Simulation summary

reaction of RuF5 with HI to form RuF4I and HF in the gas phase by ωB97X-D3(BJ) => activation entropy at 298 K and 1 bar (from separated reactants, quartet path) -146.8 J/(mol K), zero-point contribution to the activation enthalpy (from separated reactants, quartet path) 0.9 kJ/mol
amorphous oxide of Ga and Zn in the atomic ratio 1:2, O atom (bonded to 1 Ga and 2 Zn; 3.91 Å from the defect) at an O vacancy (charge 0; the missing O was bonded to 1 Ga and 3 Zn; nearest metals Ga at 1.4 Å, Zn at 2.0 Å, Zn at 2.4 Å, Zn at 2.5 Å and Ga at 3.4 Å) by DFT-r2SCAN (remark: such values missed their lab check; a learned potential made the glass; includes a lasting rearrangement of the glass) => quadrupole coupling C_Q of ¹⁷O 5.29 MHz, field-gradient asymmetry η 0.61
α-Al2O3 (R-3c), F on O's site next to interstitial H, net spin 1 μB at charge +3 and 0 μB at charge +2, in a metastable form at charge +3 by DFT-r2SCAN (remark: the pair isn't bound at some charges; one charge would lose its carrier to a band; this method missed its lab check) => transition level above valence band (+3/+2) -0.49 eV, transition level below conduction band (+3/+2) 7.64 eV
melt-quenched amorphous InGaZnO4 (quench rate 3 K/ps), Ga atom (bonded to 4 O; 2.72 Å from the defect) at an O vacancy (charge +2; the missing O was bonded to 3 Ga; nearest metals Ga at 1.6 Å, Ga at 2.1 Å, Ga at 2.7 Å, Ga at 2.7 Å and In at 3.2 Å) by DFT-r2SCAN (remark: such values missed their lab check; a learned potential made the glass; includes a lasting rearrangement of the glass) => quadrupole coupling C_Q of ⁷¹Ga -10.4 MHz, field-gradient asymmetry η 0.65